DFT results

When S substituting for one Ti atom 0.2 Å below the (100) surface of TiN (optimized geometry has S off its nominal site) is calculated with rev-vdW-DF2 (remark: run without spin, though it may be magnetic; metastable, as the impurity lies over 1 eV lower away from the site), the height of S relative to the top atomic plane of the clean surface is 0.99 Å, the distance of S from the ideal lattice position is 1.62 Å, the distance between S and the closest N atom is 1.74 Å, the distance between S and the closest Ti atom is 2.35 Å, the Bader charge of the sulfur atom is 0.52 e and the maximum displacement of the host atoms is 0.20 Å.